First-principles data

| compound | space group | theory | result |
|---|---|---|---|
| PuHSe | P-6m2 | DFT-r2SCAN | mean Pu Bader volume 19.5 Å^3; mean H Bader volume 7.1 Å^3; mean Se Bader volume 26.8 Å^3 |
| CsAuCmTe3 | Cmcm | r2SCAN+rVV10 | mean Cs Bader volume 38.1 Å^3; mean Au Bader volume 26.3 Å^3; average QTAIM atomic volume of Cm 20.9 Å^3; mean Te Bader volume 42.2 Å^3 |
| La2 Pt1 S1 | R-3m | r2SCAN+rVV10 | mean La Bader volume 22.2 Å^3; mean Pt Bader volume 33.0 Å^3; mean S Bader volume 29.7 Å^3 |
| Ac3 N2 Sb1 | Cmcm | r2SCAN+rVV10 | mean Ac Bader volume 28.9 Å^3; mean Sb Bader volume 57.2 Å^3; mean N Bader volume 17.2 Å^3 |
| Ag1 Pt3 Sb4 Sr2 | P-4m2 | DFT-r2SCAN | mean Sr Bader volume 19.6 Å^3; mean Pt Bader volume 26.6 Å^3; mean Ag Bader volume 21.0 Å^3; mean Sb Bader volume 24.8 Å^3 |
| Ac1 Cs1 S4 V1 | P21/m | r2SCAN+rVV10 | mean Cs Bader volume 38.6 Å^3; mean Ac Bader volume 24.6 Å^3; mean V Bader volume 10.1 Å^3; mean S Bader volume 33.5 Å^3 |
| Al3 Pt1 U2 | P63/mmc | DFT-r2SCAN | mean U Bader volume 22.5 Å^3; mean Pt Bader volume 29.9 Å^3; mean Al Bader volume 12.3 Å^3 |
| wadeite-type K2HfSi3O9 | - | DFT-r2SCAN | mean K Bader volume 20.6 Å^3; mean Hf Bader volume 9.8 Å^3; mean Si Bader volume 2.8 Å^3; mean O Bader volume 16.8 Å^3 |
| CrB-type LuGa | - | DFT-r2SCAN | mean Lu Bader volume 17.1 Å^3; mean Ga Bader volume 26.9 Å^3 |
| Se2 Tl1 Y1 | R-3m | r2SCAN+rVV10 | mean Tl Bader volume 30.4 Å^3; mean Y Bader volume 15.3 Å^3; mean Se Bader volume 34.3 Å^3 |
| Ca1 In2 Y1 | P4/mmm | DFT-r2SCAN | mean Ca Bader volume 15.0 Å^3; mean Y Bader volume 18.9 Å^3; mean In Bader volume 37.5 Å^3 |
| La3NiSn | P63/mmc | DFT-r2SCAN | mean La Bader volume 26.1 Å^3; mean Ni Bader volume 20.6 Å^3; mean Sn Bader volume 44.3 Å^3 |
| Ca6Bi3O | Cmc21 | r2SCAN+rVV10 | mean Ca Bader volume 17.5 Å^3; mean Bi Bader volume 67.4 Å^3; mean O Bader volume 22.8 Å^3 |
| Br6 I2 K1 Li1 | P1 | r2SCAN+rVV10 | mean K Bader volume 21.9 Å^3; mean Li Bader volume 4.2 Å^3; mean I Bader volume 35.6 Å^3; mean Br Bader volume 39.2 Å^3 |
| TiV12Al3 | Pmmm | DFT-r2SCAN | mean Ti Bader volume 11.6 Å^3; mean V Bader volume 13.9 Å^3; mean Al Bader volume 15.2 Å^3 |
| F6 Fe1 Fr1 Mg1 | Imma | r2SCAN+U | mean Fr Bader volume 40.5 Å^3; mean Mg Bader volume 4.4 Å^3; mean Fe Bader volume 7.1 Å^3; mean F Bader volume 14.7 Å^3 |